{"compound": "amorphous form of InGaZnO4", "system": "In atom (with a share of the trapped electrons; neighbours O at 2.07, 2.17 and 2.19 Å; nearest metal Ga at 2.66 Å; 1.62 Å from the defect) at an O vacancy (charge 0; the missing O was bonded to 1 In, 1 Ga and 1 Zn; nearest metals In at 1.6 Å, Ga at 1.7 Å, Zn at 2.2 Å, Zn at 3.0 Å and Ga at 3.6 Å)", "method": "HSE06 ΔSCF on r²SCAN geometries", "remark": "not checked against measurements; a learned potential made the glass", "In 3d binding energy relative to the average for indium in the defect-free film [eV]": 0.15}